Calculated properties

Crystal & Symmetry & System & Functional & Result \\
\hline
TiIr$_2$Au intermetallic & P4/mmm & - & SCAN+rVV10 & density of states within about 0.2 eV of the Fermi level 0.573 states/eV per atom; mean Fermi velocity 4.174 10⁵ m/s \\
NiAs-type NbS & P6$_3$/mmc & +1% strain applied along the [1$\bar{1}$00] axis & HISS & density of states within about 0.2 eV of the Fermi level 0.480 states/eV per atom; mean Fermi velocity 7.519 10⁵ m/s; energy relative to the unstrained cell 1.033 meV/atom; uniaxial stress, positive in tension 2.221 GPa \\
HfTe & P-6m2 & at 4 GPa & WC & density of states within about 0.2 eV of the Fermi level 0.124 states/eV per atom \\
CdAu₂Sc & Fm-3m & fixed CeAu₂Cd cell & HSE & density of states within about 0.2 eV of the Fermi level 0.499 states/eV per atom; mean Fermi velocity 7.921 10⁵ m/s \\
Sc2Co3Ir & R-3m & - & AM05 & density of states within about 0.2 eV of the Fermi level 1.115 states/eV per atom \\
YCo3B2 & P6/mmm & - & TM & density of states within about 0.2 eV of the Fermi level 0.545 states/eV per atom \\
TiVCo$_2$Sb$_2$ (titanium vanadium cobalt antimonide) & P$\bar{4}$m2 & - & rSCAN & density of states within about 0.2 eV of the Fermi level 0.433 states/eV per atom; spin polarisation near the Fermi level 98.62 %; largest spin moment on one atom 1.610 μB \\
Nb$_2$GaP (niobium gallium phosphide) & R$\bar{3}$m & - & r²SCAN & density of states within about 0.2 eV of the Fermi level 0.564 states/eV per atom; mean Fermi velocity 4.330 10⁵ m/s; Drude plasma energy (mean over directions) 4.552 eV; Drude plasma energy (in the basal plane) 4.497 eV; Drude plasma energy (along c) 4.660 eV; resistivity times mean free path, ρλ (mean over directions) 11.08 10⁻¹⁶ Ω m² \\
Zr2N & P-3m1 & - & TM & density of states within about 0.2 eV of the Fermi level 0.997 states/eV per atom; mean Fermi velocity 2.550 10⁵ m/s \\
MgLu$_3$O (magnesium lutetium oxide) & Pmmm & lattice parameters set to MgSc$_3$O values & LDA & density of states within about 0.2 eV of the Fermi level 0.685 states/eV per atom \\
ZrV$_2$Al$_2$ intermetallic & P4/mbm & lattice parameters set to ZrTi$_2$Al$_2$ values & r²SCAN & density of states within about 0.2 eV of the Fermi level 0.920 states/eV per atom \\
SnGe & Cm & - & HSE03 & density of states within about 0.2 eV of the Fermi level 0.056 states/eV per atom \\
ScCoSi & P4/nmm & - & MS0 & density of states within about 0.2 eV of the Fermi level 0.451 states/eV per atom \\
TaS$_2$F & Imma & - & mBEEF & density of states within about 0.2 eV of the Fermi level 0.134 states/eV per atom \\
Sn₂SSeTe₂ & #156 & -2% equibiaxial strain in (0001) & r2SCAN+D3(BJ) & density of states within about 0.2 eV of the Fermi level 0.244 states/eV per atom; energy relative to the unstrained cell 7.714 meV/atom; mean in-plane stress, positive in tension -2.113 GPa \\
TiPt$_2$Ga intermetallic & P6$_3$/mmc & - & r²SCAN & density of states within about 0.2 eV of the Fermi level 0.475 states/eV per atom \\
PtAg5 & P-6m2 & - & HSE & density of states within about 0.2 eV of the Fermi level 0.245 states/eV per atom \\
Ca$_2$Os$_2$Ge$_2$C & C2/m & - & vdW-DF3-opt2 & density of states within about 0.2 eV of the Fermi level 0.351 states/eV per atom \\
ZrAu$_4$ intermetallic & I4/m & - & r2SCAN+rVV10 & density of states within about 0.2 eV of the Fermi level 0.353 states/eV per atom \\
CuPtNiAl$_3$ intermetallic & P4mm & - & LDA & density of states within about 0.2 eV of the Fermi level 0.295 states/eV per atom \\
YLiGa intermetallic & P6$_3$/mmc & at 4 gigapascals & LDA (VWN) & density of states within about 0.2 eV of the Fermi level 1.116 states/eV per atom \\
Ba$_2$SrY intermetallic & Pmmm & - & TM & density of states within about 0.2 eV of the Fermi level 1.248 states/eV per atom; mean Fermi velocity 2.436 10⁵ m/s \\
MgNiP (magnesium nickel phosphide) & I4/mmm & - & HSE & density of states within about 0.2 eV of the Fermi level 0.176 states/eV per atom \\
Mo$_2$N (molybdenum nitride) & P$\bar{3}$1m & - & r²SCAN & density of states within about 0.2 eV of the Fermi level 0.629 states/eV per atom \\